Simulation summary

Task: estimate the r2SCAN result for an O atom (bonded to 3 In; to 4 In without the defect; 3.34 Å from the defect) at an O vacancy (charge 0; the missing O was bonded to 3 In; nearest metals In at 1.8 Å, In at 1.9 Å, In at 2.4 Å, Zn at 3.0 Å and In at 3.8 Å) in amorphous oxide of In and Zn in the atomic ratio 5:1 (remark: not checked against measurements; a learned potential made the glass; with the core hole its sign may differ).
Answer: O 1s BE shift (initial state only) vs. mean O BE of the defect-free film -0.20 eV and initial-state contribution to the O 1s binding energy shift, referenced to the same atom with no defect present -0.20 eV

Q: What does HSE06 give for Si on Hf's site next to Zr on Hf's site in monoclinic HfO2 [P21/c] (charge +1, spin 1/2, about C1 symmetry, nucleus: O with 3 Hf at 2.07 to 2.18 Å and 1 O at 2.18 Å, with the most spin)?
A: The principal component of A(¹⁷O) with the smallest absolute value is 7.28 MHz, the principal component of A(¹⁷O) with the second-largest magnitude is 7.90 MHz, the ¹⁷O A-tensor eigenvalue of largest magnitude is -236 MHz and the core correction A1c to the ¹⁷O Fermi-contact hyperfine coupling is 69.6 MHz.